Calculated properties

Within the learned potential PET-MAD (on structures that the potential relaxed and DFT didn't), Li2(BF4)F (C2/m, no. 12) (ion: Li, by: vacancy) is found to have a MLIP energy barrier for lithium migration via the vacancy mechanism of 0.38 eV and an activation energy for lithium migration in all three dimensions by the vacancy mechanism, from a machine-learned interatomic potential of 0.85 eV.